Ni(tmeda)(C2H4)Cl adsorbed on Al/Ni-terminated NiAl(110), tmeda: tetramethylethylenediamine; rev-vdW-DF2 (remark: a bond is so stretched that an adsorbate may be little more than its pieces; some starts fell apart, so it may be short-lived); closest Ni(ads)–Al(surf) contact 2.38 Å; closest N(ads)–Al(surf) contact 2.27 Å; closest Cl(ads)–Al(surf) contact 2.39 Å; longest Ni-C bond length in the adsorbate 2.11 Å; maximum C-C bond length within the adsorbate 1.52 Å; longest C-N bond length in the adsorbate 1.49 Å